Calculated properties

InGaZnO4 quenched into the amorphous state at 3 K ps⁻¹, Zn atom (bonded to 4 O; 3.64 Å from the defect) at interstitial H (charge -1; as a hydroxyl; nearest metals Ga at 2.4 Å, Ga at 2.4 Å, Zn at 2.5 Å, In at 3.1 Å and In at 3.2 Å) by r²SCAN (remark: such values missed their lab check; a learned potential made the glass; metals trap two of the electrons, and in HSE06 such forms are almost never as stable as charge +1; includes a lasting rearrangement of the glass) → C_Q(⁶⁷Zn) 20.9 MHz, quadrupolar asymmetry 0.45